β-Si3N4(0001) with 6.0 OH and 6.0 NH per nm², ordered monolayer of the silanetriol C8H20O3Si (O-H* + R-Si(OH)3 → O-Si(OH)2R* + H2O, R = octyl), 4 molecules per nm², 2 per cell; rev-vdW-DF2 (remark: the silanes aren't cross-linked); number of gauche defects in the tails: 0 per cell; mean count of surface attachment bonds: 1 per molecule; average Si(molecule)–O(surface) bond distance: 1.65 Å
the reaction Ti(C6H6)2(g) + 2 SiH2I2(g) → TiSi2(s) + 2 C6H6(g) + 4 HI(g); rev-vdW-DF2 (remark: this method missed its lab check, putting depositions too far uphill); electronic contribution to the reaction energy: 0.71 eV; ΔG_rxn (200 °C, each gas at 1 bar): -1.16 eV; ΔG_rxn (300 °C, each gas at 1 bar): -1.52 eV; ΔG_rxn (400 °C, each gas at 1 bar): -1.88 eV
rutile SnO2 [P42/mnm], C on O's site, charge +2, C1 symmetry, local vibrational mode: the highest of 3, mainly a stretch of O-C; DFT (r2SCAN); kinetic energy distribution (KED) fraction for the C atom in the defect: 0.65; mode kinetic energy fraction on O at 1.27 Å from the defect's C: 0.34; angle between the c axis and the displacement of the defect C atom: 83 °
CH2C(CH)CH2* dissociation to CH2CCH2* + CH* on Si-terminated WSi2(112) (tetragonal phase); harmonic transition-state theory on r2SCAN+rVV10//rev-vdW-DF2 (remark: the same calculation in rev-vdW-DF2 missed its lab check on barriers; the barrier may be too low, as DFT didn't follow the whole path); 200 °C forward rate constant, log10(k/s⁻¹): -2.0; 300 °C forward rate constant, log10(k/s⁻¹): 0.6; 400 °C forward rate constant, log10(k/s⁻¹): 2.5
an isolated pair of neutral K and La atoms, lowest electronic state found, spin-unrestricted; scalar-relativistic r2SCAN; net number of unpaired electrons at 1.4 Å: 4; net number of unpaired electrons at 1.8 Å: 2; net number of unpaired electrons at 2 Å: 2; net number of unpaired electrons at 2.2 Å: 2; net number of unpaired electrons at 2.4 Å: 2; net number of unpaired electrons at 2.6 Å: 2
amorphous SiO2 with a methylated surface, used as a model of SiOCH, having 2.8 Si-CH3 and 1.4 OH per square nanometer, full inhibitor layer of ethanol (bound by EtOH → C2H5O* + H*, opening a bond of the surface), 1.45 nm² supercell, coverage of 3.4 molecules/nm²; ωB97M-V//r2SCAN+rVV10 (remark: r2SCAN+rVV10 missed its lab check on layers' densities and losses; one patch of a glass that a learned potential made; sensitive to the site; the slab may have a lower form; this layer may not form); average energy change of the reaction per molecule: -0.83 eV; energy change on re-adsorption of the most loosely bound inhibitor molecule: -0.72 eV
cyclopentadienyl (Cp) adlayer on N/Ti-terminated TiN(100), periodic surface cell of 1.34 square nanometres; rev-vdW-DF2 (remark: not checked against measurements); E_f per adsorbate at 0.7 nm⁻² (average, referenced to CH4(g) and H2(g)): 4.78 eV; E_f per adsorbate at 1.5 nm⁻² (average, referenced to CH4(g) and H2(g)): 4.76 eV; E_f per adsorbate at 2.2 nm⁻² (average, referenced to CH4(g) and H2(g)): 4.74 eV; E_f per adsorbate at 3.0 nm⁻² (average, referenced to CH4(g) and H2(g)): 4.84 eV; E_f per adsorbate at 3.7 nm⁻² (average, referenced to CH4(g) and H2(g)): 5.30 eV; E_f per adsorbate at 4.5 nm⁻² (average, referenced to CH4(g) and H2(g)): 5.70 eV
substitutional Se on the Ga site in freestanding GaSe monolayer; r2SCAN+rVV10; lowest-energy charge state for a mid-gap Fermi level: -1 e
amorphous Ta2O5 with 4.7 OH/nm², reaction O-H* + HfI4 → O-HfI3* + HI, at a gas pressure of 10 Pa, in a 1.27 nm² simulation cell; transition-state theory on r2SCAN+rVV10 (remark: not checked against measurements; one patch of a glass that a learned potential made; the slab has a lower form); −kB d ln k_des/d(1/T) of the gaseous product at 250 °C: 0.49 eV; log10 of the attempt frequency for desorption of the volatile product in s⁻¹ at 250 °C: 15.1; common logarithm of k_des in s⁻¹ for the volatile product at 250 °C: 10.4
gaseous RuH(CO)2⁻, singlet, anion of: dicarbonylhydridoruthenium; B2GP-PLYP-D3(BJ)//ωB97X-D3(BJ); electronic energy difference (triplet minus singlet): 0.81 eV
hydroxylated (-111) surface of monoclinic ZrO2, bearing 4.5 bridging OH groups per square nanometre, reaction O-Zr(C5H5)(NMe2)2* + H2O → O-Zr(C5H5)(NMe2)(OH)* + HNMe2 (co-reactant's ligand exchange; following O-H* + ZrCp(NMe2)3 → O-Zr(C5H5)(NMe2)2* + HNMe2; the grafted Zr is bonded to two O of the surface), 1.33 nm² simulation cell; rev-vdW-DF2//r2SCAN+rVV10 (remark: r2SCAN+rVV10 missed its lab check on barriers; a higher saddle may lie on the way; the barrier may be largely the molecule's release from another site); surface reaction barrier from the adsorbed reactant, E_act: 1.62 eV; ETS − E(separated reactants): 0.59 eV; backward barrier from the adsorbed products: 0.82 eV
the aqueous equilibrium [Ga(H2O)6]³⁺ + C2F3O2⁻ ⇌ [Ga(C2F3O2)(H2O)5]²⁺ + H2O, ligand, in any protonation state: trifluoroacetate; r2SCAN-D4/SMD//B3LYP-D4 with no outer waters (remark: the same calculation in ωB97M-V/SMD missed its lab check; the method's mean absolute error on like measurements is 8.8 log units); log10 K_assoc at T = 25 °C: 6.7
clean W(110) surface, tetrakis(tert-butoxo)hafnium adsorbed on a full inhibitor layer of 3-hexyne (bound by hexyne → C6H9* + ½ H2; 3.4 per nm²), 1.48 nm² periodic slab model; r2SCAN+rVV10 (remark: not checked against measurements); ΔE_ads for the molecularly adsorbed state (negative = stable): -0.86 eV
gaseous GeMe3(NEt2), name: (diethylamino)trimethylgermane; ωB97X-D3(BJ); central atom–ligand distance d(Ge–C): 1.950 Å; Ge–N distance: 1.843 Å; minimum C-Ge-C angle: 109 °; widest angle at germanium between two Ge–C bonds: 111 °; smallest C–Ge–N bond angle: 107 °; ∠(C–Ge–N)_max: 112 °
gas-phase dissociation GaH2Et → GaH2 + C2H5; ωB97M-V//ωB97X-D3(BJ) (remark: not checked against measurements); BDE at 0 K: 2.99 eV
SiH2F* on Ir(211); r2SCAN+rVV10//rev-vdW-DF2 (remark: the same calculation in rev-vdW-DF2 missed its lab check; a pose with a barely broken bond is lower; some starts fell apart, so it may be short-lived); formation energy E_f with respect to gaseous HF, SiH4 and H2: -2.82 eV